First-principles data

## single gas-phase pair of neutral C and Ne atoms, lowest electronic state found, relative to the separate atoms
scalar-relativistic r²SCAN results
remark: not checked against measurements
interatomic potential energy U(r) at r = 2.2 Å: 0.050 eV
interatomic potential energy U(r) at r = 2.4 Å: 0.003 eV

## single gas-phase pair of neutral Mn and Co atoms, lowest electronic state found, relative to the separate atoms
scalar-relativistic ωB97M-V results
remark: not checked against measurements
interatomic potential energy U(r) at r = 0.6 Å: 565.3 eV
interatomic potential energy U(r) at r = 0.7 Å: 306.7 eV
interatomic potential energy U(r) at r = 0.8 Å: 176.1 eV
interatomic potential energy U(r) at r = 0.9 Å: 103.3 eV
interatomic potential energy U(r) at r = 1 Å: 60.31 eV
interatomic potential energy U(r) at r = 1.1 Å: 35.22 eV

## single gas-phase pair of neutral N and Xe atoms, lowest electronic state found, relative to the separate atoms
scalar-relativistic MP2 results
remark: not checked against measurements
interatomic potential energy U(r) at r = 1.8 Å: 2.982 eV
interatomic potential energy U(r) at r = 2 Å: 2.435 eV
interatomic potential energy U(r) at r = 2.2 Å: 1.662 eV
interatomic potential energy U(r) at r = 2.4 Å: 0.920 eV
interatomic potential energy U(r) at r = 2.6 Å: 0.481 eV
interatomic potential energy U(r) at r = 2.8 Å: 0.235 eV

## an isolated pair of neutral Rb and Sb atoms, lowest electronic state found, relative to the separate atoms
scalar-relativistic Hartree-Fock results
remark: not checked against measurements
interatomic potential energy U(r) at r = 2.2 Å: 5.065 eV
interatomic potential energy U(r) at r = 2.4 Å: 3.024 eV
interatomic potential energy U(r) at r = 2.6 Å: 1.531 eV
interatomic potential energy U(r) at r = 2.8 Å: 0.690 eV
interatomic potential energy U(r) at r = 3 Å: 0.210 eV

## an isolated pair of neutral Mo and Ir atoms, lowest electronic state found, relative to the separate atoms
scalar-relativistic PBE0 results
remark: not checked against measurements
interatomic potential energy U(r) at r = 0.8 Å: 662.9 eV
interatomic potential energy U(r) at r = 0.9 Å: 391.6 eV
interatomic potential energy U(r) at r = 1 Å: 233.9 eV

## isolated Xe⁰–Xe⁰ atom pair, lowest electronic state found, relative to the separate atoms
scalar-relativistic Hartree-Fock results
remark: the same calculation in r2SCAN missed its lab check on noble gases' repulsion below 80 eV
interatomic potential energy U(r) at r = 0.35 Å: 10381.2 eV
interatomic potential energy U(r) at r = 0.4 Å: 7259.1 eV
interatomic potential energy U(r) at r = 0.45 Å: 5215.2 eV
interatomic potential energy U(r) at r = 0.5 Å: 3842.2 eV
interatomic potential energy U(r) at r = 0.6 Å: 2143.1 eV
interatomic potential energy U(r) at r = 0.7 Å: 1308.3 eV

## single gas-phase pair of neutral Na and Re atoms, lowest electronic state found, relative to the separate atoms
scalar-relativistic PBE0 results
remark: not checked against measurements
interatomic potential energy U(r) at r = 0.25 Å: 7862.9 eV
interatomic potential energy U(r) at r = 0.3 Å: 5010.0 eV
interatomic potential energy U(r) at r = 0.35 Å: 3336.5 eV
interatomic potential energy U(r) at r = 0.4 Å: 2316.2 eV
interatomic potential energy U(r) at r = 0.45 Å: 1656.2 eV
interatomic potential energy U(r) at r = 0.5 Å: 1203.9 eV

## single gas-phase pair of neutral Fe and Xe atoms, lowest electronic state found, relative to the separate atoms
scalar-relativistic PBE0 results
remark: not checked against measurements
interatomic potential energy U(r) at r = 0.7 Å: 664.2 eV
interatomic potential energy U(r) at r = 0.8 Å: 413.3 eV
interatomic potential energy U(r) at r = 0.9 Å: 260.4 eV
interatomic potential energy U(r) at r = 1 Å: 163.1 eV
interatomic potential energy U(r) at r = 1.1 Å: 105.0 eV
interatomic potential energy U(r) at r = 1.2 Å: 70.58 eV

## single gas-phase pair of neutral Ta and Bi atoms, lowest electronic state found, relative to the separate atoms
scalar-relativistic PBE0 results
remark: not checked against measurements; lacks spin-orbit coupling, which matters here
interatomic potential energy U(r) at r = 2 Å: 2.909 eV
interatomic potential energy U(r) at r = 2.2 Å: -0.891 eV
interatomic potential energy U(r) at r = 2.4 Å: -2.242 eV

## single gas-phase pair of neutral I and Tl atoms, lowest electronic state found, relative to the separate atoms
scalar-relativistic Hartree-Fock results
remark: not checked against measurements
interatomic potential energy U(r) at r = 0.9 Å: 598.8 eV
interatomic potential energy U(r) at r = 1 Å: 381.0 eV
interatomic potential energy U(r) at r = 1.1 Å: 244.4 eV

## single gas-phase pair of neutral Mn and Ru atoms, lowest electronic state found, relative to the separate atoms
scalar-relativistic MP2 results
remark: not checked against measurements
interatomic potential energy U(r) at r = 2 Å: -0.429 eV

## single gas-phase pair of neutral Ba and Hg atoms, lowest electronic state found, relative to the separate atoms
scalar-relativistic CCSD(T) results
remark: not checked against measurements
interatomic potential energy U(r) at r = 3 Å: 0.591 eV
interatomic potential energy U(r) at r = 3.25 Å: 0.232 eV
interatomic potential energy U(r) at r = 3.5 Å: 0.064 eV

## single gas-phase pair of neutral Ga and Se atoms, lowest electronic state found, relative to the separate atoms
scalar-relativistic MP2 results
remark: not checked against measurements
interatomic potential energy U(r) at r = 1.8 Å: -1.378 eV
interatomic potential energy U(r) at r = 2 Å: -3.054 eV

## an isolated pair of neutral Pd and La atoms, lowest electronic state found, relative to the separate atoms
scalar-relativistic MP2 results
remark: not checked against measurements
interatomic potential energy U(r) at r = 1.2 Å: 98.78 eV
interatomic potential energy U(r) at r = 1.3 Å: 60.42 eV
interatomic potential energy U(r) at r = 1.4 Å: 36.39 eV
interatomic potential energy U(r) at r = 1.5 Å: 21.14 eV
interatomic potential energy U(r) at r = 1.6 Å: 11.29 eV
interatomic potential energy U(r) at r = 1.8 Å: 1.007 eV

## single gas-phase pair of neutral Zr and Tl atoms, lowest electronic state found, relative to the separate atoms
scalar-relativistic LDA results
remark: not checked against measurements; lacks spin-orbit coupling, which matters here
interatomic potential energy U(r) at r = 1.8 Å: 9.596 eV
interatomic potential energy U(r) at r = 2 Å: 3.004 eV
interatomic potential energy U(r) at r = 2.2 Å: 0.086 eV
interatomic potential energy U(r) at r = 2.4 Å: -1.490 eV
interatomic potential energy U(r) at r = 2.6 Å: -2.113 eV

## an isolated pair of neutral He and Zn atoms, lowest electronic state found, relative to the separate atoms
scalar-relativistic ωB97M-V results
remark: not checked against measurements
interatomic potential energy U(r) at r = 0.25 Å: 791.7 eV
interatomic potential energy U(r) at r = 0.3 Å: 511.7 eV
interatomic potential energy U(r) at r = 0.35 Å: 346.2 eV
interatomic potential energy U(r) at r = 0.4 Å: 244.1 eV
interatomic potential energy U(r) at r = 0.45 Å: 178.4 eV
interatomic potential energy U(r) at r = 0.5 Å: 134.1 eV

## an isolated pair of neutral Nb and Ta atoms, lowest electronic state found, relative to the separate atoms
scalar-relativistic LDA results
remark: not checked against measurements
interatomic potential energy U(r) at r = 0.35 Å: 10023.8 eV
interatomic potential energy U(r) at r = 0.4 Å: 6868.1 eV
interatomic potential energy U(r) at r = 0.45 Å: 4814.3 eV
interatomic potential energy U(r) at r = 0.5 Å: 3389.9 eV
interatomic potential energy U(r) at r = 0.6 Å: 1773.5 eV
interatomic potential energy U(r) at r = 0.7 Å: 1003.2 eV

## an isolated pair of neutral Sr and Nb atoms, lowest electronic state found, relative to the separate atoms
scalar-relativistic CCSD(T) results
remark: not checked against measurements
interatomic potential energy U(r) at r = 1.5 Å: 25.43 eV
interatomic potential energy U(r) at r = 1.6 Å: 16.64 eV
interatomic potential energy U(r) at r = 1.8 Å: 6.928 eV
interatomic potential energy U(r) at r = 2 Å: 2.796 eV

## single gas-phase pair of neutral Tc and W atoms, lowest electronic state found, relative to the separate atoms
scalar-relativistic LDA results
remark: not checked against measurements; lacks spin-orbit coupling, which matters here
interatomic potential energy U(r) at r = 1.1 Å: 123.3 eV
interatomic potential energy U(r) at r = 1.2 Å: 70.36 eV
interatomic potential energy U(r) at r = 1.3 Å: 38.01 eV
interatomic potential energy U(r) at r = 1.4 Å: 18.26 eV
interatomic potential energy U(r) at r = 1.5 Å: 6.398 eV
interatomic potential energy U(r) at r = 1.6 Å: -0.518 eV

## single gas-phase pair of neutral Zn and Re atoms, lowest electronic state found, relative to the separate atoms
scalar-relativistic CCSD(T) results
remark: not checked against measurements
interatomic potential energy U(r) at r = 0.9 Å: 267.7 eV

## single gas-phase pair of neutral Sr and Re atoms, lowest electronic state found, relative to the separate atoms
scalar-relativistic r²SCAN results
remark: not checked against measurements
interatomic potential energy U(r) at r = 0.8 Å: 596.9 eV
interatomic potential energy U(r) at r = 0.9 Å: 366.3 eV
interatomic potential energy U(r) at r = 1 Å: 227.7 eV

## single gas-phase pair of neutral Al and Ni atoms, lowest electronic state found, relative to the separate atoms
scalar-relativistic Hartree-Fock results
remark: not checked against measurements
interatomic potential energy U(r) at r = 0.2 Å: 6967.1 eV
interatomic potential energy U(r) at r = 0.25 Å: 4446.5 eV
interatomic potential energy U(r) at r = 0.3 Å: 2903.9 eV
interatomic potential energy U(r) at r = 0.35 Å: 1959.0 eV
interatomic potential energy U(r) at r = 0.4 Å: 1370.4 eV
interatomic potential energy U(r) at r = 0.45 Å: 984.6 eV

## single gas-phase pair of neutral Ca and La atoms, lowest electronic state found, relative to the separate atoms
scalar-relativistic PBE0 results
remark: not checked against measurements
interatomic potential energy U(r) at r = 0.25 Å: 11352.2 eV
interatomic potential energy U(r) at r = 0.3 Å: 7288.6 eV
interatomic potential energy U(r) at r = 0.35 Å: 4919.8 eV
interatomic potential energy U(r) at r = 0.4 Å: 3466.0 eV
interatomic potential energy U(r) at r = 0.45 Å: 2528.2 eV
interatomic potential energy U(r) at r = 0.5 Å: 1871.3 eV

## single gas-phase pair of neutral Te and Xe atoms, lowest electronic state found, relative to the separate atoms
scalar-relativistic r²SCAN results
remark: not checked against measurements
interatomic potential energy U(r) at r = 3.75 Å: -0.005 eV